DFT results

We ran DD-PBE0 on HSE06 geometries on Nb on Zr's site next to interstitial H in monoclinic ZrO2 (P21/c) (charge -1, spin 1/2, about C1 symmetry, nucleus: Zr with 7 O at 2.07 to 2.27 Å, 3.53 Å from the atom with the most spin) (remark: not checked against measurements) and found that its quadrupole interaction constant eQV_zz/h for zirconium-91 is -18.9 MHz. We ran DD-PBE0 on HSE06 geometries on a defect pair of a fluorine atom occupying an oxygen lattice site and a fluorine atom occupying an oxygen lattice site (F_O–F_O) in hafnium zirconate (No. 7) (polar orthorhombic phase, Hf and Zr in alternate (001) planes, charge +1, spin 1/2, on the O site with 1 Hf and 2 Zr at a mean 2.11 Å and the O site with 2 Hf and 1 Zr at a mean 2.11 Å, about C1 symmetry, nucleus: Zr with 7 O at 2.03 to 2.30 Å, 3.47 Å from the atom with the most spin) (remark: not checked against measurements; this charge is never the stable one) and found that its quadrupole interaction constant eQV_zz/h for zirconium-91 is 23.3 MHz.